Simulation summary

compound, symmetry, case, functional, remark, specific surface energy [J/m^2]
PdP2, No. 15, "(001) surface, 7.5 Å thick", PET-OMat-S (machine-learned potential), -, 1.37
zinc-blende GaSb, -, "(110) surface, 8.8 Å thick", DFT (LDA), doubtful: it includes the strain energy of another functional's geometry, 0.65
SnSi4C3Ge2, No. 160, "(11-20) surface, 5.3 Å thick", DFT-PBE, -, 0.75
ZnSnSb2, No. 115, "(001) surface, 4.7 Å thick", MACE-MPA-0 (machine-learned potential), -, 0.10
chalcopyrite LiInSe2, -, "(110) surface, 6.3 Å thick", DFT-PBEsol, -, 0.45
PtGe2, Pnnm, "(010) surface, 9.3 Å film", revPBE, doubtful: it includes the strain energy of another functional's geometry, 1.07
Ti3CN2, P-3m1, "(10-10) surface, 7.8 Å film", DFT-PBEsol, -, 3.35
B11 TiAg, -, "(110) surface, 4.1 Å thick", PET-OMat-S (machine-learned potential), -, 1.43